HISS gives an O vacancy near the SiO2/4H-SiC(1-100) interface (1.2 Å into the amorphous SiO2 from interface 2, at a site bonded to 2 Si) (remark: one site in one model; the same calculation in HSE06 missed its lab check) an effective correlation energy U (charge +1) of -0.17 eV.
r²SCAN+rVV10 predicts that Hf(NEtMe)4 adsorbed on Si(100)-(2×1), with one H on each dimer atom (coverage 0.42 per nm², intact) (remark: not checked against measurements) has an adsorption energy (negative if bound) of -0.71 eV.
scalar-relativistic r²SCAN predicts that an isolated neutral Li–Tl atom pair (lowest electronic state found) has a highest occupied orbital energy (0.9 Å apart) of -4.72 eV, a highest occupied orbital energy (1 Å apart) of -4.46 eV, a highest occupied orbital energy (1.1 Å apart) of -4.28 eV, a highest occupied orbital energy (1.2 Å apart) of -4.14 eV, a highest occupied orbital energy (1.3 Å apart) of -4.01 eV and a highest occupied orbital energy (1.4 Å apart) of -3.89 eV.
detailed balance with unit sticking on RPBE//rev-vdW-DF2 predicts that MoF3 on Mo/N-terminated β-Mo2N(001) (remark: the same calculation in rev-vdW-DF2 missed its lab check on binding energies) has a log10 of the desorption rate constant in s⁻¹ (200 °C) of -15.8, a log10 of the desorption rate constant in s⁻¹ (300 °C) of -9.8 and a log10 of the desorption rate constant in s⁻¹ (400 °C) of -5.6.
scalar-relativistic CCSD(T) predicts that an isolated neutral Ge–Hg atom pair (lowest electronic state found, relative to the separate atoms) (remark: not checked against measurements) has an interaction energy (1.5 Å apart) of 22.15 eV, an interaction energy (1.6 Å apart) of 14.08 eV, an interaction energy (1.8 Å apart) of 5.430 eV, an interaction energy (2 Å apart) of 1.770 eV, an interaction energy (2.2 Å apart) of 0.258 eV and an interaction energy (2.4 Å apart) of -0.275 eV.
r²SCAN ΔSCF on HSE06 geometries gives a Si atom (bonded to 3 O at 1.61 to 1.64 Å and 1 Si at 2.41 Å; 1.2 Å from the defect's centre; 3.3 Å into the amorphous SiO2 from the interface) at an O vacancy (charge 0; 2.7 Å into the amorphous SiO2 from the interface) in a stack of SiO2/Si0.75Ge0.25(001) stack with the Si0.75Ge0.25 coherently strained to silicon (remark: atoms' shifts narrowly missed their lab check; one small model of the interface; the alloy is an ordered stand-in; the frozen core made Si's shifts 12% too large in test molecules) a core-level Si 2p binding-energy shift (relative to the same atom without the defect) of -0.77 eV.
r²SCAN on r²SCAN+rVV10 geometries gives a surface O atom (bonded to 3 Hf, and to Hf of the adsorbate; 1.3 Å below the adsorbate-free surface's top heavy atom) beside reacted HfCl4 (split into Cl3Hf (on Hf and O) and Cl (on Hf)) on HfO2(-111) (monoclinic, hydroxylated, 2.3 terminal OH nm⁻² + 2.3 bridging OH nm⁻²) (coverage 0.76 per nm²) (remark: other products may be lower) a Bader charge of O (ground state) of -1.36 e and a Bader charge of O (with the core hole, counting its charge) of -0.83 e.
HSE06 on r²SCAN geometries gives a Ga atom (bonded to 4 O; to 5 O without the defect; 2.12 Å from the defect) at an O vacancy (charge +2; the missing O was bonded to 1 Ga and 3 Zn; nearest metals Ga at 2.1 Å, Zn at 2.2 Å, Zn at 2.2 Å, Zn at 2.2 Å and Ga at 3.0 Å) in amorphous gallium-zinc oxide (1:1 Ga:Zn) (remark: such values missed their lab check; a learned potential made the glass; includes a lasting rearrangement of the glass) a quadrupole coupling C_Q of ⁷¹Ga of -25.7 MHz.
detailed balance with unit sticking on r²SCAN+rVV10//rev-vdW-DF2 gives CH3CH2OH adsorbed on the Ru(0001) surface (remark: the same calculation in rev-vdW-DF2 missed its lab check on binding energies) a log10 of the desorption rate constant in s⁻¹ (200 °C) of 6.0, a log10 of the desorption rate constant in s⁻¹ (300 °C) of 7.8 and a log10 of the desorption rate constant in s⁻¹ (400 °C) of 9.0.
r2SCAN gives a Zn atom (bonded to 4 O; 2.93 Å from the defect) at an O vacancy holding two H (charge 0; as two H on metals; the missing O was bonded to 1 In and 2 Ga; nearest metals Ga at 1.6 Å, In at 2.2 Å, Ga at 2.5 Å, Zn at 2.9 Å and Ga at 3.6 Å) in amorphous InGaZnO4 with a low mass density of 5.53 g cm⁻³ (remark: such values missed their lab check; a learned potential made the glass; the sign means little, as η is near 1) a quadrupole coupling C_Q of ⁶⁷Zn of -12.7 MHz and a field-gradient asymmetry η of 1.
ωB97M-V//ωB97X-D3(BJ) predicts that gaseous TaEtCl4 (name: tetrachloro(ethyl)tantalum) has a C 2p share of the orbital emptied by vertical ionization of 46 %, a Cl 3p share of the orbital emptied by vertical ionization of 22 %, a Ta 5d share of the orbital emptied by vertical ionization of 16 %, a H 1s share of the orbital emptied by vertical ionization of 10 % and a root-mean-square radius of the orbital emptied by vertical ionization of 2.0 Å.
rev-vdW-DF2 predicts that the loss of H from cyclo[CH2CHCHCHCHCH](a) to yield C6H6(a) + H(a) on Mo(111) (remark: this method missed its lab check) has an activation barrier from the adsorbed reactant of 0.23 eV.
optB88-vdW//rev-vdW-DF2 gives the reaction TiCpCl3* + SiI3* → TiCpCl2* + SiClI3* on Si-terminated C54-TiSi2(111) (remark: this method puts whole depositions too far uphill) a reaction energy (each species adsorbed separately) of 0.71 eV.
ωB97M-V without VV10//ωB97X-D3(BJ) gives gaseous SOI2 (name: diiodooxosulfur) (remark: not checked against measurements) a mean static electronic polarizability of 15.3 Å³.
PBEsol on HSE06 geometries predicts that the Hf_{Si}-V_{O} complex in α-quartz SiO2 (charge -1, spin 1/2, about C1 symmetry, nucleus: Si with 4 O at 1.58 to 1.63 Å, 3.23 Å from the atom with the most spin) (remark: a lower, rearranged state exists; the isotropic part lacks core polarization) has an isotropic ²⁹Si hyperfine coupling a of -8.43 MHz and an axial ²⁹Si hyperfine coupling b (A∥ = a + 2b) of -0.85 MHz.
r2SCAN gives the bcc tungsten (110) junction containing 12.3 fluorine atoms per square nanometre at the interface (listed from the bottom up, close-packed rows parallel) (remark: an idealized interface) a net Bader charge per area of the F of -9.2 e/nm².